Computed values

La1 Mg10 Pd2 (P-1, triclinic) | DFT (r2SCAN) | unit-cell edge length a 5.726 Å | lattice constant b 7.431 Å | c 7.797 Å
RuAl2 (I4/mmm), Bi substituting for Al, 1 in 18 | DFT (r2SCAN) | unit-cell edge length a 3.178 Å | c 8.436 Å | ⟨d⟩ from the doped site to its 14 NNs 2.896 Å | per-atom volume change ΔV/V_0 3.645 %
F7 Fr1 Y2 (Cmmm, orthorhombic) | hybrid DFT (HSE06) | unit-cell edge length a 7.023 Å | lattice constant b 11.72 Å | c 4.407 Å
Cu1 O3 Si1 (Pmma, orthorhombic), gold at the copper position (Au_Cu), 1 out of 6 | r2SCAN+rVV10 (remark: not the ground state) | unit-cell edge length a 8.752 Å | lattice constant b 2.867 Å | c 4.619 Å | ⟨d⟩ from the doped site to its 4 NNs 2.084 Å | per-atom volume change ΔV/V_0 3.393 %